DFT results

| Formula | System | Method | Remark | Solute segregation energy from its most stable site in bulk Rh to the most favourable segregation site (negative for exothermic segregation) [eV] |
|---|---|---|---|---|
| fcc Rh Σ5 (310)[001] symmetric tilt grain boundary with S segregant | solute coverage 1.09 atoms/nm² | DFT (PBEsol) | the same calculation in r2SCAN missed its lab check | -1.90 |